Relaxed structures from a DFT study of NiCl adsorbed on Ni-terminated δ-Ni2Si(100) (axes b < a < c) precovered with 13.4 Si per nm²

They can include metastable forms and reference structures, such as a clean host or a free molecule. Learned potentials proposed many of the starting structures, and made any amorphous part.

A slab (ClNi49Si38), relaxed in rev-vdW-DF2 with the first 32 atoms held:
88
Lattice="10.2355 0 0 -0.551 10.2207 0 0 0 25" pbc="T T F"
Ni 0.311 1.679 6
Ni 7.85 4.234 6
Ni 5.154 6.789 6
Ni 2.457 9.344 6
Ni 4.737 0.949 6.646
Ni 2.041 3.504 6.646
Ni 9.58 6.059 6.646
Ni 6.883 8.614 6.646
Si 9.008 0.055 6.872
Si 6.311 2.61 6.872
Si 3.615 5.165 6.872
Si 0.918 7.72 6.872
Si 2.542 1.332 7.232
Si -0.155 3.887 7.232
Si 7.384 6.443 7.232
Si 4.687 8.998 7.232
Ni 8.507 2.226 7.459
Ni 5.81 4.782 7.459
Ni 3.114 7.337 7.459
Ni 0.417 9.892 7.459
Ni 6.777 0.401 8.104
Ni 4.081 2.956 8.104
Ni 1.384 5.511 8.104
Ni 8.923 8.067 8.104
Ni 0.762 2.154 8.508
Ni 8.3 4.709 8.508
Ni 5.604 7.264 8.508
Ni 2.907 9.819 8.508
Ni 9.268 0.329 9.154
Ni 6.571 2.884 9.154
Ni 3.874 5.439 9.154
Ni 1.178 7.994 9.154
Si 5.005 1.224 9.307
Si 2.297 3.78 9.281
Si 9.834 6.336 9.304
Si 7.15 8.886 9.309
Si 6.079 5.067 9.662
Si 3.382 7.612 9.729
Si 0.689 10.17 9.673
Si 8.76 2.496 9.755
Ni 2.812 1.617 9.905
Ni 0.1 4.156 9.919
Ni 7.643 6.718 9.939
Ni 4.95 9.265 9.917
Ni 7.232 0.861 10.594
Ni 1.828 6.024 10.597
Ni 4.6 3.486 10.675
Ni 9.424 8.598 10.663
Ni 0.294 1.544 11.093
Ni 7.707 4.22 11.102
Ni 5.146 6.674 11.101
Ni 2.344 9.277 11.117
Ni 4.689 0.924 11.577
Ni 2.02 3.486 11.555
Ni 9.53 6.022 11.563
Ni 6.904 8.551 11.588
Si 3.572 5.127 11.906
Si 6.237 2.546 11.999
Si 0.828 7.655 12.01
Si 8.41 10.189 12.033
Si 2.439 1.261 12.106
Si -0.205 3.854 12.175
Si 7.315 6.363 12.189
Si 4.715 8.959 12.161
Ni 8.49 2.219 12.374
Ni 3.167 7.327 12.515
Ni 0.355 9.871 12.843
Ni 5.803 4.756 12.889
Ni 1.33 5.473 13.036
Ni 6.761 0.349 13.051
Ni 3.898 2.766 13.187
Ni 8.824 7.855 13.238
Si 2.468 9.338 13.615
Si 0.052 1.54 13.862
Si 7.785 3.995 13.857
Si 1.772 3.283 13.985
Si 4.88 6.74 14.04
Si 4.684 0.8 14.092
Si 9.485 5.786 14.132
Si 6.705 8.453 14.081
Si 2.101 7.116 14.577
Si 8.053 1.752 14.695
Si 4.478 4.294 14.652
Si 0.085 8.682 14.882
Si 6.539 0.096 15.495
Si 1.21 5.028 15.515
Ni 3.468 5.91 15.789
Cl 4.941 4.144 16.758

A slab (ClNi49Si38), relaxed in rev-vdW-DF2 with the first 32 atoms held:
88
Lattice="10.2355 0 0 -0.551 10.2207 0 0 0 25" pbc="T T F"
Ni 0.311 1.679 6
Ni 7.85 4.234 6
Ni 5.154 6.789 6
Ni 2.457 9.344 6
Ni 4.737 0.949 6.646
Ni 2.041 3.504 6.646
Ni 9.58 6.059 6.646
Ni 6.883 8.614 6.646
Si 9.008 0.055 6.872
Si 6.311 2.61 6.872
Si 3.615 5.165 6.872
Si 0.918 7.72 6.872
Si 2.542 1.332 7.232
Si -0.155 3.887 7.232
Si 7.384 6.443 7.232
Si 4.687 8.998 7.232
Ni 8.507 2.226 7.459
Ni 5.81 4.782 7.459
Ni 3.114 7.337 7.459
Ni 0.417 9.892 7.459
Ni 6.777 0.401 8.104
Ni 4.081 2.956 8.104
Ni 1.384 5.511 8.104
Ni 8.923 8.067 8.104
Ni 0.762 2.154 8.508
Ni 8.3 4.709 8.508
Ni 5.604 7.264 8.508
Ni 2.907 9.819 8.508
Ni 9.268 0.329 9.154
Ni 6.571 2.884 9.154
Ni 3.874 5.439 9.154
Ni 1.178 7.994 9.154
Si 5.004 1.229 9.311
Si 2.299 3.78 9.293
Si 9.841 6.332 9.316
Si 7.145 8.896 9.295
Si 8.76 2.504 9.7
Si 6.087 5.046 9.694
Si 3.386 7.602 9.732
Si 0.657 10.182 9.718
Ni 2.803 1.618 9.896
Ni 0.09 4.151 9.935
Ni 7.644 6.712 9.912
Ni 4.956 9.277 9.912
Ni 1.851 5.965 10.571
Ni 9.362 8.579 10.633
Ni 7.276 0.931 10.678
Ni 4.589 3.478 10.676
Ni 2.417 9.346 10.984
Ni 0.188 1.618 11.13
Ni 5.132 6.666 11.102
Ni 7.747 4.1 11.186
Ni 6.868 8.587 11.55
Ni 4.67 0.923 11.557
Ni 2.049 3.456 11.566
Ni 9.511 6.028 11.605
Si 0.862 7.637 11.862
Si 3.546 5.11 12.007
Si 2.448 1.279 12.13
Si 6.212 2.533 12.09
Si 7.306 6.391 12.142
Si 8.39 10.194 12.107
Si -0.178 3.817 12.177
Si 4.655 8.956 12.154
Ni 3.072 7.389 12.394
Ni 0.458 9.778 12.521
Ni 8.473 2.134 12.824
Ni 5.705 4.818 12.814
Ni 1.394 5.497 13.03
Ni 6.65 0.307 13.057
Ni 4.001 2.733 13.226
Ni 8.741 7.998 13.236
Si 7.742 4.237 13.651
Si 0.217 1.374 13.827
Si 4.922 6.724 13.837
Si 2.174 9.058 13.997
Si 4.469 0.602 14.069
Si 1.955 3.38 14.055
Si 9.55 6.01 14.1
Si 6.637 8.479 14.084
Ni 9.848 3.539 14.449
Si 2.679 6.786 14.662
Si -0.239 9.342 14.773
Si 7.352 2.026 14.913
Si 5.429 3.635 14.875
Si 6.296 0.014 15.523
Si 1.122 5.182 15.543
Cl 8.739 2.63 16.528

A slab (ClNi49Si38), relaxed in rev-vdW-DF2 with the first 32 atoms held:
88
Lattice="10.2355 0 0 -0.551 10.2207 0 0 0 25" pbc="T T F"
Ni 0.311 1.679 6
Ni 7.85 4.234 6
Ni 5.154 6.789 6
Ni 2.457 9.344 6
Ni 4.737 0.949 6.646
Ni 2.041 3.504 6.646
Ni 9.58 6.059 6.646
Ni 6.883 8.614 6.646
Si 9.008 0.055 6.872
Si 6.311 2.61 6.872
Si 3.615 5.165 6.872
Si 0.918 7.72 6.872
Si 2.542 1.332 7.232
Si -0.155 3.887 7.232
Si 7.384 6.443 7.232
Si 4.687 8.998 7.232
Ni 8.507 2.226 7.459
Ni 5.81 4.782 7.459
Ni 3.114 7.337 7.459
Ni 0.417 9.892 7.459
Ni 6.777 0.401 8.104
Ni 4.081 2.956 8.104
Ni 1.384 5.511 8.104
Ni 8.923 8.067 8.104
Ni 0.762 2.154 8.508
Ni 8.3 4.709 8.508
Ni 5.604 7.264 8.508
Ni 2.907 9.819 8.508
Ni 9.268 0.329 9.154
Ni 6.571 2.884 9.154
Ni 3.874 5.439 9.154
Ni 1.178 7.994 9.154
Si 5.006 1.222 9.313
Si 2.307 3.785 9.3
Si 9.841 6.335 9.285
Si 7.142 8.893 9.334
Si 8.749 2.514 9.725
Si 6.058 5.068 9.701
Si 3.387 7.607 9.699
Si 0.69 10.15 9.714
Ni 2.816 1.608 9.886
Ni 0.106 4.169 9.905
Ni 7.631 6.714 9.926
Ni 4.94 9.255 9.95
Ni 7.2 0.903 10.589
Ni 9.406 8.534 10.62
Ni 4.574 3.489 10.671
Ni 1.905 6.032 10.672
Ni 0.283 1.633 10.99
Ni 7.705 4.172 11.127
Ni 2.397 9.224 11.12
Ni 5.023 6.664 11.202
Ni 1.995 3.439 11.534
Ni 9.549 6.014 11.53
Ni 4.676 0.934 11.584
Ni 6.843 8.517 11.628
Si 8.379 10.202 11.856
Si 6.228 2.526 12.048
Si 0.861 7.641 12.047
Si 2.456 1.25 12.099
Si 10.013 3.825 12.148
Si 3.538 5.049 12.098
Si 7.342 6.339 12.162
Si 4.611 8.956 12.204
Ni 8.533 2.157 12.445
Ni 0.317 9.918 12.531
Ni 5.828 4.692 12.83
Ni 3.057 7.33 12.817
Ni 6.731 0.351 13.043
Ni 1.289 5.37 13.035
Ni 3.841 2.833 13.191
Ni 8.96 7.863 13.185
Si 5.146 6.714 13.72
Si 2.238 9.228 13.824
Si 7.765 3.978 13.86
Si 4.496 0.776 14.036
Si 0.026 1.367 14.036
Si 7.043 8.644 14.045
Si 1.704 3.219 14.068
Si 9.445 5.771 14.059
Si 7.957 1.73 14.72
Si 4.593 4.321 14.836
Si -0.06 9.206 14.761
Si 2.921 6.192 14.857
Si 6.309 0.163 15.463
Si 1.001 5.025 15.515
Ni 5.517 8.114 15.466
Cl 3.629 7.538 16.567

A slab (ClNi49Si38), relaxed in rev-vdW-DF2 with the first 32 atoms held:
88
Lattice="10.2355 0 0 -0.551 10.2207 0 0 0 25" pbc="T T F"
Ni 0.311 1.679 6
Ni 7.85 4.234 6
Ni 5.154 6.789 6
Ni 2.457 9.344 6
Ni 4.737 0.949 6.646
Ni 2.041 3.504 6.646
Ni 9.58 6.059 6.646
Ni 6.883 8.614 6.646
Si 9.008 0.055 6.872
Si 6.311 2.61 6.872
Si 3.615 5.165 6.872
Si 0.918 7.72 6.872
Si 2.542 1.332 7.232
Si -0.155 3.887 7.232
Si 7.384 6.443 7.232
Si 4.687 8.998 7.232
Ni 8.507 2.226 7.459
Ni 5.81 4.782 7.459
Ni 3.114 7.337 7.459
Ni 0.417 9.892 7.459
Ni 6.777 0.401 8.104
Ni 4.081 2.956 8.104
Ni 1.384 5.511 8.104
Ni 8.923 8.067 8.104
Ni 0.762 2.154 8.508
Ni 8.3 4.709 8.508
Ni 5.604 7.264 8.508
Ni 2.907 9.819 8.508
Ni 9.268 0.329 9.154
Ni 6.571 2.884 9.154
Ni 3.874 5.439 9.154
Ni 1.178 7.994 9.154
Si 5 1.221 9.291
Si 2.302 3.78 9.289
Si 9.843 6.335 9.303
Si 7.144 8.891 9.307
Si 8.767 2.499 9.736
Si 6.07 5.07 9.686
Si 3.373 7.614 9.725
Si 0.684 10.166 9.69
Ni 2.806 1.608 9.91
Ni 0.107 4.156 9.918
Ni 7.651 6.726 9.908
Ni 4.944 9.262 9.928
Ni 7.233 0.88 10.589
Ni 4.573 3.479 10.646
Ni 1.845 6.022 10.621
Ni 9.432 8.578 10.668
Ni 0.285 1.572 11.094
Ni 7.747 4.21 11.065
Ni 5.098 6.702 11.107
Ni 2.351 9.277 11.108
Ni 4.698 0.933 11.552
Ni 2.032 3.462 11.55
Ni 9.535 6.029 11.561
Ni 6.892 8.554 11.583
Si 6.235 2.554 11.989
Si 3.562 5.102 11.989
Si 8.398 10.21 11.98
Si 2.486 1.265 12.141
Si 7.315 6.357 12.131
Si 0.833 7.652 12.06
Si -0.185 3.842 12.169
Si 4.671 8.963 12.182
Ni 8.482 2.239 12.426
Ni 3.113 7.345 12.567
Ni 5.788 4.753 12.723
Ni 0.367 9.887 12.746
Ni 6.756 0.345 13.025
Ni 1.323 5.444 13.04
Ni 3.94 2.857 13.207
Ni 8.776 7.853 13.256
Si 2.406 9.279 13.789
Si 0.09 1.525 13.876
Si 4.647 0.817 14.05
Si 1.804 3.297 14.036
Si 7.669 3.974 13.961
Si 4.924 6.606 13.965
Si 9.411 5.758 14.071
Si 6.628 8.428 14.069
Si 8.049 1.675 14.682
Si 2.519 6.763 14.729
Si -0.066 8.828 14.811
Si 5.135 4.109 14.859
Si 6.468 0.073 15.48
Si 1.05 5.072 15.492
Ni 1.886 8.58 15.832
Cl 3.048 9.076 17.513
